DFT results

Ta$_4$VGe$_3$ [I4/mcm, tetragonal] was studied in PET-OMAD-S (machine-learned potential), where its shear modulus (Hill average) equals 100.3 GPa, its Young's modulus (Hill average) equals 257.0 GPa, its elastic constant C11 equals 352.1 GPa, its elastic constant C12 equals 150.5 GPa, its elastic constant C13 equals 107.8 GPa and its elastic constant C33 equals 333.2 GPa.
Within PBEsol, AgCdHgBSe4 [I-4] is found to have a shear modulus (Hill average) of 19.32 GPa, a Young's modulus (Hill average) of 52.64 GPa, an elastic constant C11 of 81.21 GPa, an elastic constant C12 of 54.55 GPa, an elastic constant C13 of 55.56 GPa and an elastic constant C33 of 80.68 GPa.